Calculated properties

* SrZrTeO₆ (P312, trigonal): a symmetry test for polarity (on r2SCAN's structure) intrinsic coercive field 0 MV/cm
* Zr₃SiO₈ (I-42m, tetragonal): a symmetry test for polarity (on r2SCAN's structure) intrinsic coercive field 0 MV/cm
* Mg2Zr5O12 (P-1): a symmetry test for polarity (on r2SCAN's structure) intrinsic coercive field 0 MV/cm
* BaBi₂O₆ (P-31m, trigonal): a symmetry test for polarity (on r2SCAN's structure) intrinsic coercive field 0 MV/cm
* Y₂Bi₂O₇ (P2₁, monoclinic): a switching path (energies and Berry phases in r2SCAN) intrinsic coercive field 113.7 MV/cm